| Compound | Symmetry | Case | Functional | Remark | Result |
|---|---|---|---|---|---|
| RhSbAs | P21/c | holes | r2SCAN with spin–orbit coupling | The undoped crystal's own electrons and holes change the coefficient by 10 μV/K or more up to 10¹⁹ per cm³ at 600 K and up to 10²⁰ at 900 K, and the second set's often at heavier doping and lower temperature too. Those values hang on the gap, and on giving electrons and holes the same relaxation time. r2SCAN usually makes a gap too narrow. HSE06 gives these bands a gap of 0.59 eV | highest power factor over relaxation time (300 K) 27 ×10¹⁰ W/(m K² s); highest power factor over relaxation time (600 K) 65 ×10¹⁰ W/(m K² s); highest power factor over relaxation time (900 K) 92 ×10¹⁰ W/(m K² s) |
| PtSnO4 | I41md | electrons | r2SCAN with spin–orbit coupling | The undoped crystal's own electrons and holes change the coefficient by 10 μV/K or more up to 10¹⁸ per cm³ at 900 K, and the second set's often at heavier doping and lower temperature too. Those values hang on the gap, and on giving electrons and holes the same relaxation time. r2SCAN usually makes a gap too narrow. HSE06 gives these bands a gap of 2.63 eV | highest power factor over relaxation time (300 K) 11 ×10¹⁰ W/(m K² s); highest power factor over relaxation time (600 K) 29 ×10¹⁰ W/(m K² s); highest power factor over relaxation time (900 K) 41 ×10¹⁰ W/(m K² s) |
| AgAlSiO$_{4}$ | I$\bar{4}$ | conduction electrons | r2SCAN with spin–orbit coupling | - | highest power factor over relaxation time (300 K) 2.8 ×10¹⁰ W/(m K² s); highest power factor over relaxation time (600 K) 7.9 ×10¹⁰ W/(m K² s); highest power factor over relaxation time (900 K) 14 ×10¹⁰ W/(m K² s) |
| chalcopyrite MgSiAs$_{2}$ | I$\bar{4}$2d | conduction electrons | r2SCAN with spin–orbit coupling | - | highest power factor over relaxation time (300 K) 7.4 ×10¹⁰ W/(m K² s); highest power factor over relaxation time (600 K) 26 ×10¹⁰ W/(m K² s); highest power factor over relaxation time (900 K) 53 ×10¹⁰ W/(m K² s) |
| Sr$_{6}$Si$_{2}$NF | Fm$\bar{3}$m | conduction electrons | HSE06 with spin–orbit coupling | - | highest power factor over relaxation time (300 K) 4.1 ×10¹⁰ W/(m K² s); highest power factor over relaxation time (600 K) 11 ×10¹⁰ W/(m K² s); highest power factor over relaxation time (900 K) 21 ×10¹⁰ W/(m K² s) |
| MgGa$_{2}$TiO$_{6}$ | R3 | valence-band holes | r2SCAN with spin–orbit coupling | - | highest power factor over relaxation time (300 K) 24 ×10¹⁰ W/(m K² s); highest power factor over relaxation time (600 K) 39 ×10¹⁰ W/(m K² s); highest power factor over relaxation time (900 K) 40 ×10¹⁰ W/(m K² s) |
| CuBS$_{2}$ | I$\bar{4}$2d | conduction electrons | HSE06 with spin–orbit coupling | - | highest power factor over relaxation time (300 K) 9.7 ×10¹⁰ W/(m K² s); highest power factor over relaxation time (600 K) 30 ×10¹⁰ W/(m K² s); highest power factor over relaxation time (900 K) 54 ×10¹⁰ W/(m K² s) |
| Rh2MoO6 | P42/mnm | holes | HSE06 with spin–orbit coupling | - | highest power factor over relaxation time (300 K) 24 ×10¹⁰ W/(m K² s); highest power factor over relaxation time (600 K) 40 ×10¹⁰ W/(m K² s); highest power factor over relaxation time (900 K) 44 ×10¹⁰ W/(m K² s) |
| Ag$_{5}$(PO$_{4}$)F$_{2}$ | Amm2 | valence-band holes | HSE06 with spin–orbit coupling | - | highest power factor over relaxation time (300 K) 17 ×10¹⁰ W/(m K² s); highest power factor over relaxation time (600 K) 32 ×10¹⁰ W/(m K² s); highest power factor over relaxation time (900 K) 42 ×10¹⁰ W/(m K² s) |
| Li$_{2}$TeO$_{4}$ | P4$_{1}$22 | conduction electrons | r2SCAN with spin–orbit coupling | - | highest power factor over relaxation time (300 K) 3.2 ×10¹⁰ W/(m K² s); highest power factor over relaxation time (600 K) 8.5 ×10¹⁰ W/(m K² s); highest power factor over relaxation time (900 K) 15 ×10¹⁰ W/(m K² s) |
| CaNbO$_{4}$ | P$\bar{1}$ | valence-band holes | HSE06 with spin–orbit coupling | The holes are so heavy that they may hop rather than move in bands, which the calculation assumes | highest power factor over relaxation time (300 K) 13 ×10¹⁰ W/(m K² s); highest power factor over relaxation time (600 K) 9.8 ×10¹⁰ W/(m K² s); highest power factor over relaxation time (900 K) 7.3 ×10¹⁰ W/(m K² s) |
| Cu$_{2}$GaAlS$_{4}$ | I$\bar{4}$ | valence-band holes | HSE06 with spin–orbit coupling | - | highest power factor over relaxation time (with a coefficient of at least 100 microvolt per K, 300 K) 15 ×10¹⁰ W/(m K² s) |
| K$_{2}$Na$_{4}$Be$_{2}$O$_{5}$ | P4$_{2}$/mnm | valence-band holes | HSE06 with spin–orbit coupling | The holes are so heavy that they may hop rather than move in bands, which the calculation assumes | highest power factor over relaxation time (300 K) 14 ×10¹⁰ W/(m K² s); highest power factor over relaxation time (600 K) 13 ×10¹⁰ W/(m K² s); highest power factor over relaxation time (900 K) 11 ×10¹⁰ W/(m K² s) |
| Sr$_{3}$ZnTa$_{2}$O$_{9}$ | P$\bar{3}$m1 | conduction electrons | r2SCAN with spin–orbit coupling | - | highest power factor over relaxation time (300 K) 7.6 ×10¹⁰ W/(m K² s); highest power factor over relaxation time (600 K) 25 ×10¹⁰ W/(m K² s); highest power factor over relaxation time (900 K) 43 ×10¹⁰ W/(m K² s) |
| Mg$_{3}$Nb$_{2}$O$_{8}$ | C2/m | valence-band holes | HSE06 with spin–orbit coupling | - | highest power factor over relaxation time (300 K) 24 ×10¹⁰ W/(m K² s); highest power factor over relaxation time (600 K) 33 ×10¹⁰ W/(m K² s); highest power factor over relaxation time (900 K) 34 ×10¹⁰ W/(m K² s) |
| Ba2HoTaO6 | I4/m | holes | HSE06 | - | highest power factor over relaxation time (300 K) 36 ×10¹⁰ W/(m K² s); highest power factor over relaxation time (600 K) 62 ×10¹⁰ W/(m K² s); highest power factor over relaxation time (900 K) 75 ×10¹⁰ W/(m K² s) |
| S4I2O15 | P1 | holes | r2SCAN with spin–orbit coupling | The holes are so heavy that they may hop rather than move in bands, which the calculation assumes | highest power factor over relaxation time (300 K) 3.7 ×10¹⁰ W/(m K² s); highest power factor over relaxation time (600 K) 3.7 ×10¹⁰ W/(m K² s); highest power factor over relaxation time (900 K) 3.3 ×10¹⁰ W/(m K² s) |
| Ca$_{2}$GeB$_{2}$O$_{7}$ | P$\bar{4}$2$_{1}$m | valence-band holes | r2SCAN with spin–orbit coupling | The holes are so heavy that they may hop rather than move in bands, which the calculation assumes | highest power factor over relaxation time (300 K) 17 ×10¹⁰ W/(m K² s); highest power factor over relaxation time (600 K) 18 ×10¹⁰ W/(m K² s); highest power factor over relaxation time (900 K) 19 ×10¹⁰ W/(m K² s) |
| CaAl2Si2-type BaCd2As2 | P-3m1 | electrons | r2SCAN with spin–orbit coupling | The undoped crystal's own electrons and holes change the coefficient by 10 μV/K or more up to 10¹⁸ per cm³ at 900 K, and the second set's often at heavier doping and lower temperature too. Those values hang on the gap, and on giving electrons and holes the same relaxation time. r2SCAN usually makes a gap too narrow. HSE06 gives these bands a gap of 0.88 eV | highest power factor over relaxation time (300 K) 6.7 ×10¹⁰ W/(m K² s); highest power factor over relaxation time (600 K) 18 ×10¹⁰ W/(m K² s); highest power factor over relaxation time (900 K) 43 ×10¹⁰ W/(m K² s) |
| RhGa3 | P42/mnm | holes | HSE06 with spin–orbit coupling | - | highest power factor over relaxation time (300 K) 1.9 ×10¹⁰ W/(m K² s); highest power factor over relaxation time (600 K) 2.4 ×10¹⁰ W/(m K² s); highest power factor over relaxation time (900 K) 1.3 ×10¹⁰ W/(m K² s) |
| chalcopyrite MgGeSb$_{2}$ | - | conduction electrons | HSE06 with spin–orbit coupling | - | highest power factor over relaxation time (300 K) 20 ×10¹⁰ W/(m K² s); highest power factor over relaxation time (600 K) 52 ×10¹⁰ W/(m K² s); highest power factor over relaxation time (900 K) 76 ×10¹⁰ W/(m K² s) |
| LiBa2ReN4 | P21/m | electrons | r2SCAN with spin–orbit coupling | - | highest power factor over relaxation time (300 K) 5.1 ×10¹⁰ W/(m K² s); highest power factor over relaxation time (600 K) 13 ×10¹⁰ W/(m K² s); highest power factor over relaxation time (900 K) 22 ×10¹⁰ W/(m K² s) |
| L12 Pt$_{3}$Pb | Pm$\bar{3}$m | valence-band holes | HSE06 with spin–orbit coupling | - | highest power factor over relaxation time (300 K) 14 ×10¹⁰ W/(m K² s); highest power factor over relaxation time (600 K) 28 ×10¹⁰ W/(m K² s); highest power factor over relaxation time (900 K) 28 ×10¹⁰ W/(m K² s) |
| Li2ZrTeO6 | R3 | holes | r2SCAN with spin–orbit coupling | - | highest power factor over relaxation time (300 K) 25 ×10¹⁰ W/(m K² s); highest power factor over relaxation time (600 K) 35 ×10¹⁰ W/(m K² s); highest power factor over relaxation time (900 K) 37 ×10¹⁰ W/(m K² s) |
| Ag$_{2}$CdGeTeSe$_{3}$ | Cm | valence-band holes | HSE06 with spin–orbit coupling | - | highest power factor over relaxation time (with a coefficient of at least 100 microvolt per K, 300 K) 7.5 ×10¹⁰ W/(m K² s) |
| PtP2S6 | C2 | electrons | r2SCAN with spin–orbit coupling | The undoped crystal's own electrons and holes change the coefficient by 10 μV/K or more up to 10¹⁸ per cm³ at 900 K, and the second set's often at heavier doping and lower temperature too. Those values hang on the gap, and on giving electrons and holes the same relaxation time. r2SCAN usually makes a gap too narrow. HSE06 gives these bands a gap of 1.85 eV | highest power factor over relaxation time (300 K) 19 ×10¹⁰ W/(m K² s); highest power factor over relaxation time (600 K) 32 ×10¹⁰ W/(m K² s); highest power factor over relaxation time (900 K) 35 ×10¹⁰ W/(m K² s) |
| Ag$_{2}$ZnSiS$_{4}$ | Pc | valence-band holes | r2SCAN with spin–orbit coupling | - | highest power factor over relaxation time (300 K) 9.0 ×10¹⁰ W/(m K² s); highest power factor over relaxation time (600 K) 21 ×10¹⁰ W/(m K² s); highest power factor over relaxation time (900 K) 27 ×10¹⁰ W/(m K² s) |
| Cd$_{3}$Te$_{2}$S | P3m1 | conduction electrons | HSE06 with spin–orbit coupling | - | highest power factor over relaxation time (300 K) 1.4 ×10¹⁰ W/(m K² s); highest power factor over relaxation time (600 K) 3.8 ×10¹⁰ W/(m K² s); highest power factor over relaxation time (900 K) 6.9 ×10¹⁰ W/(m K² s) |
| Mg$_{2}$ZnN$_{2}$ | C2/m | conduction electrons | r2SCAN with spin–orbit coupling | The undoped crystal's own electrons and holes change the coefficient by 10 μV/K or more up to 10¹⁸ per cm³ at 900 K, and the second set's often at heavier doping and lower temperature too. Those values hang on the gap, and on giving electrons and holes the same relaxation time. r2SCAN usually makes a gap too narrow. HSE06 gives these bands a gap of 1.71 eV | highest power factor over relaxation time (300 K) 1.9 ×10¹⁰ W/(m K² s); highest power factor over relaxation time (600 K) 5.3 ×10¹⁰ W/(m K² s); highest power factor over relaxation time (900 K) 9.6 ×10¹⁰ W/(m K² s) |
| PtSeO$_{3}$ | P2$_{1}$/m | conduction electrons | HSE06 with spin–orbit coupling | - | highest power factor over relaxation time (300 K) 11 ×10¹⁰ W/(m K² s); highest power factor over relaxation time (600 K) 26 ×10¹⁰ W/(m K² s); highest power factor over relaxation time (900 K) 42 ×10¹⁰ W/(m K² s) |
| ScRuP | P$\bar{6}$2m | conduction electrons | r2SCAN with spin–orbit coupling | The undoped crystal's own electrons and holes change the coefficient by 10 μV/K or more up to 10²¹ per cm³ at 300 K, up to 10²¹ at 600 K and up to 10²¹ at 900 K, and the second set's often at heavier doping and lower temperature too. Those values, of which some even have their sign reversed, hang on the overlap, and on giving electrons and holes the same relaxation time. r2SCAN can close a real gap. HSE06 gives these bands no gap | highest power factor over relaxation time (300 K) 0.016 ×10¹⁰ W/(m K² s); highest power factor over relaxation time (600 K) 0.048 ×10¹⁰ W/(m K² s); highest power factor over relaxation time (900 K) 0.024 ×10¹⁰ W/(m K² s) |
| InGa$_{2}$N$_{3}$ | Cmc2$_{1}$ | valence-band holes | HSE06 with spin–orbit coupling | - | highest power factor over relaxation time (300 K) 12 ×10¹⁰ W/(m K² s); highest power factor over relaxation time (600 K) 36 ×10¹⁰ W/(m K² s); highest power factor over relaxation time (900 K) 61 ×10¹⁰ W/(m K² s) |